Calculated properties

We ran optB86b-vdW on YGe (space group Pnma, No. 62) and found that its D(E) averaged from about 0.2 eV below to about 0.2 eV above E$_{F}$ is 0.472 states/eV per atom.
We ran r²SCAN+D3(BJ) on the (100) facet of Mg$_{6}$AuGa (space group I4/mmm, No. 139) (7.4 Å film) and found that its D(E) averaged from about 0.2 eV below to about 0.2 eV above E$_{F}$ is 0.320 states/eV per atom.
When the (001) facet of Au$_{3}$Ag$_{2}$In (space group P2/m, No. 10) (6.4 Å film) is calculated with TM (remark: doubtful: the k-mesh, or the interpolation on it, may be too coarse), the D(E) averaged from about 0.2 eV below to about 0.2 eV above E$_{F}$ is 0.387 states/eV per atom.
We ran BLYP on the (11-20) surface of HfTiNbN3 (space group P3m1) (7.7 Å film) and found that its D(E) averaged from about 0.2 eV below to about 0.2 eV above E$_{F}$ is 0.502 states/eV per atom.